{"compound": "4H-SiC", "system": "vacancy-N pair (Va_Si–N_C), 4H polytype, charge state -2, C1 symmetry, close to Cs", "method": "r2SCAN", "average distance between the defect N atom and 3 neighboring Si atoms [angstrom]": 1.765, "total spin moment m_spin [μB]": 1}
{"compound": "clean amorphous HfO2 surface", "system": "reaction Hf(tfac)4* + 4 H* (on O) → Hf vacancy holding 4 H + Hf(tfac)4(g) (tfac = trifluoroacetylacetonate) at a top Hf atom (originally bonded to 5 O), surface area of 1.19 nm² per cell", "method": "RPBE//r2SCAN+rVV10", "remark": "not checked against measurements; a state may be metastable; crowded by its periodic images; one patch of a glass that a learned potential made", "etch product desorption energy [eV]": -2.34}
{"compound": "NH3-assisted hydrolysis of the Si–O bond in the SiO2 cluster model SiF3-OSi(OH)3 in aqueous solution", "system": "3 additional explicit water molecules, 1 M etchant, associative mechanism", "method": "ωB97M-V/SMD//B3LYP-D4", "remark": "this method missed its lab check", "gas-phase electronic energy component of the Gibbs free energy of activation at 25 °C [kJ mol⁻¹]": 131.1, "contribution of implicit solvation to the free energy of activation at 25 °C [kJ mol⁻¹]": -67.5, "zero-point energy contribution to the Gibbs free energy of activation at 25 °C [kJ mol⁻¹]": -7.9, "thermal enthalpy term ΔH‡_therm of the Gibbs energy of activation at 25 °C [kJ mol⁻¹]": -7.4, "−TΔS contribution to ΔG‡ at 25 °C [kJ mol⁻¹]": 16.4}
{"compound": "TiN(111)/HfO2(001)/TiN(111) heterostructure with HfO2 in the monoclinic phase", "system": "Hf atom (bonded to 3 O at 1.99 to 2.12 Å and 2 Ti at 2.87 to 3.12 Å; 2.5 Å into the monoclinic HfO2(001) from the electrode's outer plane) in a stack", "method": "LAK ΔSCF on r2SCAN geometries", "remark": "atoms' shifts narrowly missed their lab check; one small model of the interface; the oxide's binding energies are probably too high", "Hf 4f binding-energy shift from gaseous HfF4 (Fermi-level reference for the solid, vacuum-level reference for the gas) [eV]": -9.43}
{"compound": "Al2O3 on In0.5Ga0.5As(110)", "system": "mean line of the regular O atoms inside the amorphous Al2O3 in a stack", "method": "PBEsol on HSE06 geometries", "remark": "one small model of the interface; the alloy is an ordered stand-in", "spread (standard deviation) of initial-state 1s core-level shifts among oxygen atoms [eV]": 0.51}
{"compound": "Mo in place of one Ni atom 0.7 Å below the Si-terminated NiSi2(111) surface", "method": "BEEF-vdW on rescaled rev-vdW-DF2 geometries", "remark": "the same calculation in rev-vdW-DF2 missed its lab check on pure metals", "substitution energy of Mo for Ni relative to solid Mo and ferromagnetic bulk Ni [eV]": 1.46, "segregation energy E_seg with respect to the same type of site at a depth of 3.8 Å (negative if this site is favoured) [eV]": -0.32}
{"compound": "amorphous indium gallium zinc oxide with an atomic ratio of In:Ga:Zn = 3:1:1", "system": "O atom (bonded to 3 In at 2.09 to 2.17 Å), non-defective cell, melt-quench realization 1", "method": "LAK on r2SCAN geometries", "remark": "such values missed their lab check; a learned potential made the glass", "nuclear quadrupole coupling constant C_Q of ¹⁷O [MHz]": 3.93}
{"compound": "clean (001) surface of C54-TiSi2", "system": "reaction Ru(acac)2(CO)2 → Ru(acac)(CO)2* + acac* (with further changes of bonds; Ru(acac)2(CO)2 = bis(acetylacetonato)dicarbonylruthenium), at a gas pressure of 10 Pa, in a 1.57 nm² simulation cell", "method": "transition-state theory on r2SCAN+rVV10", "remark": "this method missed its lab check on sticking probabilities; a higher saddle may lie on the way; a lower, reacted state exists; crowded by its periodic images; includes a rearrangement of the surface; other bonds change too; the adsorbed molecule has a nearly broken bond; the product can fall back, so it assumes a further step that takes 1 s; the slab has a lower form", "base-10 logarithm of the per-site net rate in s⁻¹ at 150 °C, assuming no competing reactions": -1.3, "base-10 logarithm of the per-site net rate in s⁻¹ at 250 °C, assuming no competing reactions": -0.9, "base-10 logarithm of the per-site net rate in s⁻¹ at 350 °C, assuming no competing reactions": -0.6, "base-10 logarithm of the per-site net rate in s⁻¹ at 450 °C, assuming no competing reactions": -0.5}
{"compound": "NiAl", "space_group": "Pm-3m", "system": "freestanding 0.61 nm thick membrane with (110) surface orientation, made, 3 atomic layers thick, top surface covered by an ordered hydrogen overlayer at 8.6 atoms nm⁻²", "method": "r2SCAN", "perpendicular offset Δz of H above the highest-lying atom of the film [angstrom]": 0.88, "smallest H adatom–Ni nearest-neighbour separation [angstrom]": 1.70}
{"compound": "a-SiO2 with 4.1 OH/nm²", "system": "reaction O-H* + (O)2SiHCl* → (O)3SiH* + HCl (later ligand exchange; following O-H* + SiHCl3 → O-SiHCl2* + HCl and then O-H* + O-SiHCl2* → (O)2SiHCl* + HCl; the grafted Si is bonded to two O of the surface), A = 1.45 nm² per surface cell", "method": "ωB97M-V//r2SCAN+rVV10", "remark": "not checked against measurements; may be largely strain; one patch of a glass that a learned potential made", "reaction energy including product desorption [eV]": 1.92, "ΔE_rxn (adsorbed products, before desorption) [eV]": 1.72, "E_des (product) [eV]": 0.19}
{"compound": "diamond cubic Si", "space_group": "Fd-3m", "system": "interstitial Fe, charge +1, spin 3/2, about C3v symmetry, nucleus: Si with 4 Si at 2.33 to 2.39 Å and 1 Fe at 2.47 Å, 2.47 Å from the atom with the most spin", "method": "HSE06", "remark": "the isotropic part lacks core polarization", "²⁹Si principal hyperfine coupling constant (smallest in magnitude) [MHz]": 4.12, "²⁹Si A-tensor principal component of second-largest magnitude [MHz]": 4.12, "²⁹Si A-tensor eigenvalue of greatest magnitude [MHz]": 7.02}
{"compound": "Pt(111) without adsorbates", "system": "one impact of a neutral 6.8 eV Xe atom, angle to normal: 45°, impact parameters: 1.31 Å and 1.61 Å (two top-layer Pt atoms), slab temperature: 0 K, depth origin: topmost host atom, positive downward", "method": "r2SCAN molecular dynamics", "remark": "one trajectory, not a mean", "E_kin of the slab at 392.3 fs [eV]": 1.27}